{"compound": "Ag2CdSnTe4", "space_group": "I-4", "system": "temperature: 600, carriers: electrons, doping: 19", "method": "r²SCAN", "mobility of electrons at 600 K by AMSET along the second-best axis [cm²/(V s)]": 593, "share of polar phonons in the pure crystal's scattering of electrons at 600 K [%]": 93, "rate at which polar phonons scatter electrons in the pure crystal at 600 K [per ps]": 24.3, "mobility with 10¹⁹ electrons per cm³ at 600 K by AMSET [cm²/(V s)]": 240, "conductivity with 10¹⁹ electrons per cm³ at 600 K by AMSET [S/cm]": 388, "peak power factor with electrons at 600 K by AMSET along the best axis [μW/(cm K²)]": 7.2}